Computed values

Task: estimate the r2SCAN meta-GGA result for polar orthorhombic (Pca21) HfO2 with Ta on 6.25% of the cation sites and N on 3.12% of the anion sites (stress-free, one quasi-random Hf30Ta2O62N2 cell, uniform polarization reversal with oxygen crossing the cation planes, through Pbcm) (remark: not checked against measurements).
Answer: polarization reversal barrier 176.9 meV per formula unit, ΔE(reversed − initial), same dopant site occupancy 6.0 meV per formula unit and spontaneous polarization Ps (half the switched charge along c) 69.2 μC cm⁻²

Q: What does HSE06 on r2SCAN+rVV10 geometries give for polar orthorhombic (Pca21) HfO₂ with La on 3.12% of the cation sites and F on 1.56% of the anion sites (stress-free, one quasi-random Hf31LaO63F cell, lowest unconstrained path found for polarization reversal in 32 formula units) (remark: not checked against measurements)?
A: The polarization reversal barrier is 69.6 meV per formula unit.

Q: What does r2SCAN meta-GGA give for polar orthorhombic Hf₀.₅Zr₀.₅O₂ (space group Pca2₁) ((111) film at +1% biaxial strain, one quasi-random Hf16Zr16O64 cell, lowest unconstrained path found for polarization reversal in 32 formula units) (remark: not checked against measurements)?
A: The polarization reversal barrier is 60.0 meV per formula unit.

Task: estimate the r2SCAN meta-GGA result for polar orthorhombic (Pca21) ZrO2 with Sn on 3.12% of the cation sites and uncompensated vacancies on 1.56% of the O sites (stress-free, one quasi-random Zr31SnO63 cell, uniform polarization reversal with oxygen crossing the cation planes, through Pbcm) (remark: not checked against measurements).
Answer: polarization reversal barrier 134.0 meV per formula unit, ΔE(reversed − initial), same dopant site occupancy 0.0 meV per formula unit and spontaneous polarization Ps (half the switched charge along c) 67.7 μC cm⁻²